We ran r²SCAN+rVV10 on Mg<sub>2</sub>Al<sub>2</sub>Te<sub>2</sub>S<sub>3</sub> (P-3m1) (temperature: 300 K) and found that its frequency below which heat is carried (50%) is 66 cm-1 and its frequency below which heat is carried (90%) is 126 cm-1.

We ran r2SCAN on La<sub>2</sub>MgZrO<sub>6</sub> (P2<sub>1</sub>/c) (temperature: 600 K) and found that its lattice thermal conductivity is 2.1 W/(m K), its isotopically pure lattice thermal conductivity is 2.1 W/(m K), its lattice thermal conductivity in 100 nm grains is 1.7 W/(m K), its lattice thermal diffusivity is 0.71 mm²/s, its isochoric heat capacity is 2.95 MJ/(m³ K) and its heat capacity weighted anharmonic linewidth percent of frequency is 6.4.

We ran r²SCAN+U on γ-sodium ferrite (temperature: 300 K) and found that its lattice thermal conductivity within one 100 nm grain (a) is 2.4 W/(m K), its lattice thermal conductivity within one 100 nm grain (b) is 2.4 W/(m K) and its lattice thermal conductivity within one 100 nm grain (c) is 3.7 W/(m K).

We ran r2SCAN on Ag<sub>2</sub>GaS<sub>3</sub> (Cc) and found that its rms displacement along one axis at 298 K (Ag) is 0.162 Å, its rms displacement along one axis at 298 K (Ga) is 0.121 Å and its rms displacement along one axis at 298 K (S) is 0.128 Å.

When Gd<sub>2</sub>Ge<sub>2</sub>O<sub>7</sub> (gadolinium pyrogermanate) (P1) is calculated with r2SCAN, the spontaneous polarisation is 19.8 μC/cm², the switching barrier upper bound is 20.0 meV/atom, the polar well depth upper bound is -6.3 meV/atom, the ideal switching field upper bound is 47.1 MV/cm and the non-polar reference's energy above the crystal is -6.3 meV/atom.

When ordered Hg<sub>0.25</sub>Zn<sub>0.75</sub>S (Pmn2<sub>1</sub>) is calculated with r2SCAN, the rms displacement along one axis at 0 K (Hg) is 0.043 Å, the rms displacement along one axis at 0 K (Zn) is 0.048 Å and the rms displacement along one axis at 0 K (S) is 0.050 Å.

We ran r2SCAN on Bi<sub>2</sub>O<sub>2</sub>S (bismuth oxysulfide) (P-3m1) and found that its hole Frohlich coupling is 1.98, its hole polaron binding is 93 meV and its mean longitudinal polar phonon is 45 meV.

When LaOBr (P4/nmm) (at 600 K) is calculated with r2SCAN, the lattice thermal conductivity is 2.5 W/(m K), the isotopically pure lattice thermal conductivity is 2.5 W/(m K), the lattice thermal conductivity in 100 nm grains is 2.2 W/(m K), the lattice thermal diffusivity is 1.3 mm²/s, the isochoric heat capacity is 1.84 MJ/(m³ K) and the heat capacity weighted anharmonic linewidth percent of frequency is 4.4.

When Ba<sub>2</sub>SrB<sub>6</sub>O<sub>12</sub> (R-3c) is calculated with r2SCAN, the rms displacement along one axis at 298 K (Ba) is 0.106 Å, the rms displacement along one axis at 298 K (Sr) is 0.101 Å, the rms displacement along one axis at 298 K (B) is 0.107 Å and the rms displacement along one axis at 298 K (O) is 0.125 Å.

When Ba<sub>2</sub>Ca<sub>2</sub>BiSbS (I4mm) is calculated with HSE06 + SOC, the undoped Seebeck coefficient with scattering by density of states (300 K) is -395 μV/K, the undoped Seebeck coefficient with scattering by density of states (600 K) is -232 μV/K and the undoped Seebeck coefficient with scattering by density of states (900 K) is -166 μV/K.

We ran r²SCAN + SOC on electron transport in kesterite Ag<sub>2</sub>ZnSiSe<sub>4</sub> and found that its Seebeck coefficient at 600 K (doping 1e+18 per cm³) is -337 μV/K, its Seebeck coefficient at 600 K (doping 1e+19 per cm³) is -157 μV/K and its Seebeck coefficient at 600 K (doping 1e+20 per cm³) is -49 μV/K.

When Li2PtIn (F-43m) is calculated with r2SCAN, the resistivity at 300 K is 9.0 μΩ cm.